Simulation summary

crystal  space group  functional  remark  average high-frequency dielectric constant  zero-frequency electronic refractive index (directional average)
Tl2TeS4  No. 87  DFT-r2SCAN  -  8.962  2.994
Pb3Hg3SeTe5  No. 25  DFT-PBEsol  doubtful  12.57  3.545